We ran r2SCAN on Al5PAs4 (R3m) and found that its electron effective mass is 0.33 m0.